{"formula": "Ga7PAs5Sb", "sg": "Cm", "xc": "r²SCAN", "lattice constant a [Å]": 6.986, "b-axis length [Å]": 4.034, "c lattice constant [Å]": 23.18}
{"formula": "ZrTiO4", "sg": "Pmn21", "case": "(100) surface, 7.9 Å film", "xc": "GGA-PBEsol", "remark": "doubtful: it includes the strain energy of another functional's geometry", "surface formation energy [J m⁻²]": 0.48}
{"formula": "Li2ScInO4", "sg": "I-4m2", "case": "(100) surface, 4.2 Å film", "xc": "GGA-PBEsol", "surface formation energy [J m⁻²]": 0.84}
{"formula": "ordered Ge0.25Si0.75", "sg": "Pmn2_1", "case": "(110)-oriented surface, 10.4 Å film, hydrogen-capped", "xc": "GGA-PBEsol", "calculated band gap Eg [eV]": 1.26}
{"formula": "NaLaZrTiO6", "sg": "P2/m", "xc": "PW91", "calculated band gap Eg [eV]": 1.93}
{"formula": "Fe", "sg": "Fm-3m", "case": "(110)-oriented surface, 6.0 Å film", "xc": "PET-OMat-S (machine-learned potential)", "surface formation energy [J m⁻²]": 2.67, "lab value": "Fe (Im-3m): mean surface energy 2.1 J/m² (generally measured just below the melting point)"}
{"formula": "Al3N2P", "sg": "P3m1", "case": "neutral aluminum monovacancy (V(Al)) (site 6 of 6), 36-atom cell, from the pure elements", "xc": "PET-OMat-S (machine-learned potential)", "formation energy [eV]": 0.71}
{"formula": "Te", "sg": "Pm-3m", "xc": "r²SCAN", "electronic DOS in a window of about ±0.4 eV centered on the Fermi energy [states/eV per atom]": 0.557}
{"formula": "SiO2", "sg": "I-4m2", "case": "neutral oxygen monovacancy (V(O)) (site 1 of 3), 30-atom cell, O-rich", "xc": "GGA-PBEsol", "formation energy [eV]": 5.70}
{"formula": "ordered In0.5Al0.5P", "sg": "Pmn2_1", "case": "(100)-oriented surface, 4.0 Å film", "xc": "r²SCAN", "average nearest-neighbor distance ⟨dNN⟩ [Å]": 2.340, "vertical distance between the film's topmost and bottommost nuclei [Å]": 2.558, "smallest interatomic separation [Å]": 2.289}
{"formula": "WCoAl", "sg": "P3_112", "xc": "DFT-LDA", "V/N [Å3/atom]": 12.9}
{"formula": "GeSiO4", "sg": "Pmmm", "xc": "SevenNet-0 (machine-learned potential)", "V/N [Å3/atom]": 8.9}